Simulation summary

| Compound | Space group | Theory | Result |
|---|---|---|---|
| monoclinic PdIrO4 | P2/m, monoclinic | r²SCAN | largest local moment 0.43 μB; saturation magnetic polarisation J_s 0.00 T; magnitude of the spin polarization at the Fermi level 0.00 %; energetic preference for ferromagnetism over the lowest-lying alternative ordering -33 meV per magnetic atom |
| triclinic Gd8Ti7O24 | P-1, triclinic | r²SCAN | largest local moment 6.83 μB; saturation magnetic polarisation J_s 1.30 T |